r2SCAN run on LaCu3Au2 (P6/mmm) finished: average Bader volume of La = 21.6 Å^3, average Bader volume of Cu = 14.7 Å^3, average Bader volume of Au = 20.8 Å^3
r2SCAN run on TiNbSnN (P-6m2) finished: average Bader volume of Ti = 9.8 Å^3, average Bader volume of Nb = 14.5 Å^3, average Bader volume of Sn = 24.6 Å^3, average Bader volume of N = 11.1 Å^3
r2SCAN run on Sc6Mg5Tl (Cmmm) finished: average Bader volume of Sc = 17.1 Å^3, average Bader volume of Mg = 26.0 Å^3, average Bader volume of Tl = 43.6 Å^3
r2SCAN run on BaRhIn4 (Cmcm) finished: average Bader volume of Ba = 26.8 Å^3, average Bader volume of Rh = 23.0 Å^3, average Bader volume of In = 26.2 Å^3
r2SCAN run on Ca4PdGa (C2/c) finished: average Bader volume of Ca = 19.1 Å^3, average Bader volume of Pd = 43.1 Å^3, average Bader volume of Ga = 60.2 Å^3
r2SCAN run on Ta2CoSi2 (C2/m) finished: average Bader volume of Ta = 14.4 Å^3, average Bader volume of Co = 12.6 Å^3, average Bader volume of Si = 14.2 Å^3
r2SCAN+U+rVV10 run on KCaMoCl6 (P-31c) finished: average Bader volume of K = 21.4 Å^3, average Bader volume of Ca = 13.2 Å^3, average Bader volume of Mo = 14.1 Å^3, average Bader volume of Cl = 34.2 Å^3
r2SCAN run on MgHf2Ti (P4/mmm) finished: average Bader volume of Mg = 9.1 Å^3, average Bader volume of Hf = 30.5 Å^3, average Bader volume of Ti = 14.0 Å^3
r2SCAN run on Mn6FeRu (Cmmm) finished: average Bader volume of Mn = 12.7 Å^3, average Bader volume of Fe = 14.2 Å^3, average Bader volume of Ru = 18.6 Å^3
r2SCAN+rVV10 run on Ba8RhP3Cl4 (R-3m) finished: average Bader volume of Ba = 29.6 Å^3, average Bader volume of Rh = 39.2 Å^3, average Bader volume of P = 41.8 Å^3, average Bader volume of Cl = 36.4 Å^3
r2SCAN run on MnPd12Pt3 (P4/mmm) finished: average Bader volume of Mn = 10.8 Å^3, average Bader volume of Pd = 14.8 Å^3, average Bader volume of Pt = 16.9 Å^3
r2SCAN run on FeCo5Pt12 (Cmmm) finished: average Bader volume of Fe = 9.3 Å^3, average Bader volume of Co = 9.8 Å^3, average Bader volume of Pt = 16.3 Å^3
r2SCAN run on Y5Ir2Ag (I4/mcm) finished: average Bader volume of Y = 18.7 Å^3, average Bader volume of Ir = 33.8 Å^3, average Bader volume of Ag = 38.9 Å^3
r2SCAN run on Ag2NiCr2Se6 (C2/m) finished: average Bader volume of Ag = 19.6 Å^3, average Bader volume of Ni = 10.5 Å^3, average Bader volume of Cr = 10.7 Å^3, average Bader volume of Se = 25.7 Å^3
r2SCAN run on Ag3In4 (P6/mmm) finished: average Bader volume of Ag = 19.7 Å^3, average Bader volume of In = 23.2 Å^3
r2SCAN+U+rVV10 run on PbFeBrCl4 (P-1) finished: average Bader volume of Pb = 24.9 Å^3, average Bader volume of Fe = 11.2 Å^3, average Bader volume of Br = 39.1 Å^3, average Bader volume of Cl = 32.0 Å^3